Computed values

With r2SCAN, we obtain for the (112) surface of ScAsO4 (Cmcm) (ending in O over O, from the bulk band edges) an electron affinity of 4.10 eV.
Calculations on the (101) surface of Cu$_{2}$BeSiSe$_{4}$ (I-42m) (half a plane of Be termination above Se, from the bulk band edges) with r2SCAN yield an electron affinity of 4.25 eV.